Computed values

compound & symmetry & system & method & result \\
\hline
Hf$_{2}$MoS$_{6}$ & R$\bar{3}$, No. 148 & - & optB88-vdW & computed band gap E$_{g}$ 0.00 eV \\
Ga$_{3}$PdSr & I4mm, No. 107 & - & r2SCAN & room-temperature resistivity 16.8 micro-ohm cm \\
Cd$_{2}$RbCsP$_{2}$ & P4mm, No. 99 & (001) plane strained biaxially by -0.8% & HSE06 & (001) out-of-plane strain 1.002 % \\
Mo$_{2}$Si & I4/mcm, No. 140 & - & LDA & density of states within about 0.2 eV of the Fermi energy 0.779 states/eV per atom \\
SrMg2InSn & I4mm & - & PET-OMAD-S (machine-learned potential) & elastic stiffness constant C$_{44}$ 26.53 GPa; ν$_{VRH}$ 0.258; isotropic aggregate V$_{P}$ 3.853 km s⁻¹; S-wave velocity of the polycrystalline material 2.199 km s⁻¹; Debye characteristic temperature from elastic data 241.8 K \\
AlCsTe$_{2}$ & C2/c, No. 15 & - & r2SCAN & volumetric mass density 4.091 g cm⁻³; avg. NN distance r$_{NN}$ 2.976 Å; a-axis length 8.319 Å; b lattice parameter 13.47 Å; lattice parameter c 6.570 Å; cell angle beta (conventional cell) 113.7 ° \\
ZrGeO$_{4}$ & I4$_{1}$/a, No. 88 & (001) plane strained biaxially by +1.5% & HSE06 & computed smallest direct gap 5.705 eV; energy relative to the unstrained structure 6.911 meV atom⁻¹; average of the two in-plane principal stresses (tension taken as positive) 6.963 GPa \\
CuKCl$_{2}$ & I$\bar{4}$2d, No. 122 & (001) plane strained biaxially by -1.5% & PBEsol & lowest zone-center optical phonon frequency (negative if imaginary) 41.02 1/cm; mean high-frequency relative permittivity 3.451; directionally averaged long-wavelength refractive index 1.858 \\